{"formula": "CaMg8Rh4", "sg": "I4/mmm", "xc": "r2SCAN meta-GGA", "colour CIELAB (L*)": 79, "colour CIELAB (a*)": -1, "colour CIELAB (b*)": 8, "colour CIELAB (C*)": 8}
{"formula": "BiGaSe", "sg": "P3m1", "xc": "r²SCAN+rVV10", "colour CIELAB (L*)": 65, "colour CIELAB (a*)": -14, "colour CIELAB (b*)": -5, "colour CIELAB (C*)": 15}
{"formula": "Zr3Ti2TaN6", "sg": "C2/m", "xc": "r2SCAN meta-GGA", "colour CIELAB (L*)": 93, "colour CIELAB (a*)": -2, "colour CIELAB (b*)": 12, "colour CIELAB (C*)": 13}
{"formula": "Pd3InP", "sg": "P1", "xc": "r2SCAN meta-GGA", "colour CIELAB (L*)": 77, "colour CIELAB (a*)": 0.00, "colour CIELAB (b*)": 4, "colour CIELAB (C*)": 4}
{"formula": "Mg3IrPd2Ga3", "sg": "P-62m", "xc": "r2SCAN meta-GGA", "colour CIELAB (L*)": 82, "colour CIELAB (a*)": 3, "colour CIELAB (b*)": 10, "colour CIELAB (C*)": 10}
{"formula": "La2MgPt3Si4", "sg": "P-4m2", "xc": "r2SCAN meta-GGA", "colour CIELAB (L*)": 72, "colour CIELAB (a*)": -1, "colour CIELAB (b*)": 2, "colour CIELAB (C*)": 2}
{"formula": "Zr2Pd3", "sg": "Cmcm", "xc": "r2SCAN meta-GGA", "colour CIELAB (L*)": 68, "colour CIELAB (a*)": 5, "colour CIELAB (b*)": -1, "colour CIELAB (C*)": 5}
{"formula": "Mg2InGe", "sg": "P21/m", "xc": "r2SCAN meta-GGA", "colour CIELAB (L*)": 85, "colour CIELAB (a*)": -2, "colour CIELAB (b*)": -3, "colour CIELAB (C*)": 3}
{"formula": "BaZnGa2", "sg": "R-3m", "xc": "r2SCAN meta-GGA", "colour CIELAB (L*)": 76, "colour CIELAB (a*)": -1, "colour CIELAB (b*)": 1, "colour CIELAB (C*)": 1}
{"formula": "MgAg4Ga4", "sg": "C2/m", "xc": "r2SCAN meta-GGA", "colour CIELAB (L*)": 89, "colour CIELAB (a*)": 1, "colour CIELAB (b*)": 4, "colour CIELAB (C*)": 4}
{"formula": "Co2ZnAl", "sg": "P4/mmm", "xc": "r2SCAN meta-GGA", "colour CIELAB (L*)": 75, "colour CIELAB (a*)": 4, "colour CIELAB (b*)": 0.00, "colour CIELAB (C*)": 4}
{"formula": "Mg5Ag6Ge", "sg": "Immm", "xc": "r2SCAN meta-GGA", "colour CIELAB (L*)": 87, "colour CIELAB (a*)": 3, "colour CIELAB (b*)": -1, "colour CIELAB (C*)": 3}
{"formula": "TiNiPt2", "sg": "P4/mmm", "xc": "r2SCAN meta-GGA", "colour CIELAB (L*)": 84, "colour CIELAB (a*)": -1, "colour CIELAB (b*)": -4, "colour CIELAB (C*)": 4}
{"formula": "Ca12PdZn6", "sg": "Im-3", "xc": "r2SCAN meta-GGA", "colour CIELAB (L*)": 86, "colour CIELAB (a*)": 2, "colour CIELAB (b*)": 4, "colour CIELAB (C*)": 4}
{"formula": "MoNi12Ge3", "sg": "P4/mmm", "xc": "r2SCAN meta-GGA", "colour CIELAB (L*)": 85, "colour CIELAB (a*)": 0.00, "colour CIELAB (b*)": 5, "colour CIELAB (C*)": 5}
{"formula": "Y4AsTe2S", "sg": "P2/m", "xc": "r²SCAN+rVV10", "colour CIELAB (L*)": 60, "colour CIELAB (a*)": 3, "colour CIELAB (b*)": 7, "colour CIELAB (C*)": 8}
{"formula": "Ca6In5Al", "sg": "Cmmm", "xc": "r2SCAN meta-GGA", "colour CIELAB (L*)": 81, "colour CIELAB (a*)": 10, "colour CIELAB (b*)": -1, "colour CIELAB (C*)": 10}
{"formula": "Pd3Pt2Cu3", "sg": "Immm", "xc": "r2SCAN meta-GGA", "colour CIELAB (L*)": 86, "colour CIELAB (a*)": 1, "colour CIELAB (b*)": 4, "colour CIELAB (C*)": 4}
{"formula": "Ba2CoPdN", "sg": "P4/mmm", "xc": "r2SCAN meta-GGA", "colour CIELAB (L*)": 73, "colour CIELAB (a*)": 2, "colour CIELAB (b*)": 0.00, "colour CIELAB (C*)": 2}
{"formula": "Ca3Ga3Al", "sg": "C2/m", "xc": "r2SCAN meta-GGA", "colour CIELAB (L*)": 78, "colour CIELAB (a*)": 0.00, "colour CIELAB (b*)": 1, "colour CIELAB (C*)": 1}
{"formula": "NdRu3B2", "sg": "P6/mmm", "xc": "r2SCAN meta-GGA", "colour CIELAB (L*)": 73, "colour CIELAB (a*)": 8, "colour CIELAB (b*)": 1, "colour CIELAB (C*)": 8}
{"formula": "YNiRh2Ga4", "sg": "R-3m", "xc": "r2SCAN meta-GGA", "colour CIELAB (L*)": 76, "colour CIELAB (a*)": 0.00, "colour CIELAB (b*)": 8, "colour CIELAB (C*)": 8}
{"formula": "Sr2Cu2Al", "sg": "C2/c", "xc": "r2SCAN meta-GGA", "colour CIELAB (L*)": 85, "colour CIELAB (a*)": -1, "colour CIELAB (b*)": 6, "colour CIELAB (C*)": 6}
{"formula": "Sr2LaAu6", "sg": "P6/mmm", "xc": "r2SCAN meta-GGA", "colour CIELAB (L*)": 74, "colour CIELAB (a*)": -6, "colour CIELAB (b*)": 13, "colour CIELAB (C*)": 14}